Calculated properties

compound, symmetry, case, theory, remark, result
"bare Si(111), with adatoms and rest atoms (2×2)", -, "S atom (bonded to H and C, and to Si of the surface) of intact adsorbed EtSH, coverage 0.65 per nm²", r²SCAN on r²SCAN+rVV10 geometries, "the real surface's full reconstruction is left out; at best metastable, as a reacted form is lower; less sure, as electrons probably drifted into a level that the hole pulls down", "net Bader charge of the core-ionized sulfur atom, core-hole charge included -0.10 e; number of electrons gained by the adsorbate on core-hole formation from Bader analysis, which overestimates the charge transfer 0.32"
a-InGaZnO (In:Ga:Zn = 2:1:3), -, "In atom (with a share of the trapped electrons; neighbours O at 2.05, 2.18, 2.50 and 2.50 Å; nearest metal In at 2.72 Å; 1.36 Å from the defect) at an O vacancy holding one H (charge -1; as H on metal; the missing O was bonded to 2 In and 2 Zn; nearest metals In at 1.4 Å, In at 2.3 Å, Zn at 2.4 Å, Zn at 3.1 Å and Zn at 3.1 Å)", r2SCAN, "not checked against measurements; a learned potential made the glass; it may ionize in a larger cell; metals trap two of the electrons, and in HSE06 such forms are almost never as stable as charge +1; without the cell's charged background, about 0.2 eV higher per unit of positive charge; with the core hole its sign may differ", initial-state chemical shift of the In 1s binding energy from its mean in the defect-free film 0.15 eV; defect-induced initial-state shift in the In 1s binding energy of the same atom 0.51 eV
glassy SiO2 of low density, -, "reaction Si-O + H2 → Si-H + H-O of one molecule with one Si-O bond, at one 1.62 Å bond picked as typical, with the attacked Si bonded to 4 O, and the leaving O to 2 Si at an angle of 129° to the bond, before the molecule comes", r²SCAN+rVV10, the glass is a bond-switching model, Bader charge on the attacked Si atom 3.26 e; Bader charge of the leaving oxygen -1.62 e
AlH2Cp adsorbed on Al-terminated D023-ZrAl3(110), -, -, r²SCAN+rVV10//rev-vdW-DF2, the same calculation in rev-vdW-DF2 missed its lab check on binding energies, "G_ads (harmonic), 10 Pa, 200 °C -1.28 eV; G_ads (harmonic), 10 Pa, 300 °C -1.00 eV; G_ads (harmonic), 10 Pa, 400 °C -0.72 eV"
Ni (nickel), Fm-3m, "freestanding [111]-oriented nanowire, 0.56 nm in diameter,, 14 atoms per repeat", PBEsol, -, proportion of bulk bonds up to 2.94 Å long missing from the unrelaxed as-cut structure 43 %; ratio of undercoordinated to total atoms Nuc/N_tot for the ideal bulk truncation 100 %
restructured variant of non-crystalline Si3N4 carrying both NH and F, -, "one impact of a neutral 15 eV Ar atom, incident along the normal, aimed at a point 0.1 Å from the highest Si atom, on a line that passes 0.69 Å from F 0.6 Å above the top and 0.10 Å from Si 0.8 Å below the top, slab at 0 K", r²SCAN molecular dynamics, "one trajectory, not a mean; a learned potential made the glass", kinetic energy of the remaining atoms at the end of the simulation (324 fs) 4.08 eV; potential energy change at the end of the simulation (324 fs) 4.27 eV; energy dissipated by the damping representing the surrounding solid by the end of the 324 fs run 4.81 eV
product complex in the Ga(CH3CH)(C2H5)2 + NH3 abstraction channel of the gas-phase Ga(C2H5)3 + NH2 reaction, -, doublet, PW6B95-D3(BJ)//ωB97X-D3(BJ), not checked against measurements, relative enthalpy at 298 K (vs. separated reactants) -113.5 kJ/mol
NH3* → NH2* + H* on Ru(0001) precovered with 2.9 PF3/nm², -, 1.02 nm² cell, rev-vdW-DF2, this method missed its lab check on clean surfaces' barriers, "forward barrier Ea,fwd, referenced to the adsorbed reactant 1.26 eV; activation energy of the reverse reaction from the separately adsorbed products 1.30 eV; ΔΔE_TS (covered − clean, each vs. gas phase) -0.13 eV"
ordered Ga0.5Al0.5Sb, P-4m2, "Co_Ga defect, an ordered alloy", r²SCAN+rVV10, -, number of unpaired electrons in the 0 charge state 2; number of unpaired electrons in the -1 charge state 3; μ_Co in the PAW sphere at defect charge state q = 0 1.99 μB; μ_Co in the PAW sphere at defect charge state q = -1 2.15 μB
the reaction CH3CH2CH2N(CH3)CH3* → CH3CHCH2N(CH3)CH3* + H* on Al/Cu-terminated θ-CuAl2(101), -, -, r²SCAN+rVV10//rev-vdW-DF2, not checked against measurements, ΔrE for separately adsorbed species 0.38 eV
"silicon (amorphous, hydrogenated, 10 at.% H, cell formula H12Si108)", -, "reaction Si-Si + CH3OH → Si-OCH3 + H-Si of one molecule with one Si-Si bond, at one 2.47 Å bond picked for a low transition state, with the attacked Si bonded to 4 Si, and the leaving Si to 4 Si at angles of 102°, 104° and 135° to the bond", r²SCAN+rVV10, not checked against measurements; a learned potential made the glass; other bonds change too; some cells of the glass have a lower form, insertion energy of the intact molecule from the gas phase to a site beside the bond in the empty glass -0.44 eV
In-Zn-O in the amorphous phase (In:Zn at. ratio 1:1), -, "O atom (bonded to 1 In and 3 Zn; 3.22 Å from the defect) at an O vacancy (charge 0; the missing O was bonded to 2 In and 2 Zn; nearest metals Zn at 1.7 Å, In at 1.8 Å, In at 2.1 Å, Zn at 2.3 Å and Zn at 3.0 Å)", LAK on r²SCAN geometries, such values missed their lab check; a learned potential made the glass, C_Q (e²qQ/h) of ¹⁷O 2.39 MHz
Ga-Zn-O in the amorphous phase (Ga:Zn at. ratio 1:1), -, "O atom (bonded to 2 Ga and 1 Zn; 3.42 Å from the defect) at an O vacancy (charge 0; the missing O was bonded to 2 Ga and 1 Zn; nearest metals Ga at 1.5 Å, Ga at 1.7 Å, Zn at 2.5 Å, Ga at 3.5 Å and Ga at 3.8 Å)", HSE06 on r²SCAN geometries, such values missed their lab check; a learned potential made the glass, C_Q (e²qQ/h) of ¹⁷O 4.84 MHz
ordered Ga0.125Al0.875N, Cm, "Pb_Ga defect, an ordered alloy", DD-RSH-CAM, -, "nearest-neighbour Pb–N distance, charge state +1 2.10 Å; distance of the Pb atom from the lattice site, charge +1 0.01 Å; nearest-neighbour Pb–N distance, charge state 0 2.19 Å; distance of the Pb atom from the lattice site, charge 0 0.04 Å; nearest-neighbour Pb–N distance, charge state -1 2.24 Å; distance of the Pb atom from the lattice site, charge -1 0.12 Å"
(-111) facet of monoclinic HfO2 hydroxylated to 2.3 terminal and 2.3 bridging OH sites per nm², -, "band of the bend of OH bonded to two Hf (the 2nd highest in wavenumber of 4 such; 2 modes per cell) at the reacting site after the step (O)2HfCl2* + H2O → (O)2HfCl(OH)* + HCl (earlier: HfCl4 binds at O-H and loses Cl as HCl, then the grafted group loses Cl as HCl to another O-H), 1.3 nm² cell", r²SCAN+rVV10, such values missed their lab check in r2SCAN+rVV10; the product may have lower forms, harmonic wavenumber of the lowest mode in the band 924 cm^-1; harmonic frequency ω of the band's highest-frequency mode 929 cm^-1
Ru-Ti compound RuTi, Pm-3m, "Cr diffusing by the vacancy mechanism, on Ti's site, paired with a vacancy of Ti", optB86b-vdW on r²SCAN geometries, not checked against measurements, "Eb(solute–vacancy), with Eb > 0 for attraction 0.05 eV"